Simulation summary

[r2SCAN+rVV10] clean Si(001)-(2×1) surface, band of the wag of PH2 bonded to Si (one mode per cell) at the reacting site after the step PH3(g) → PH2* + H* (at the two atoms of one dimer (bare Si and bare Si)), in-plane cell area of 2.4 nm² (remark: the product may have lower forms): harmonic wavenumber = 643 cm-1
[r2SCAN+rVV10] low-cristobalite SiO2(101) (single-silanol coverage: 4.9 nm⁻²), band of the C-C stretch of CH bonded to two C and Ru (mixed with the bend of CH bonded to two C and Ru; the higher in wavenumber of 2 such; one mode per cell) at the reacting site after the step O-H* + Ru(EtCp)(dmpd) → O-Ru(EtCp)* + Hdmpd (dmpd = 2,4-dimethylpentadienyl), in-plane cell area of 1.6 nm² (remark: such values missed their lab check in r2SCAN+rVV10; the product may have lower forms): harmonic wavenumber = 1478 cm-1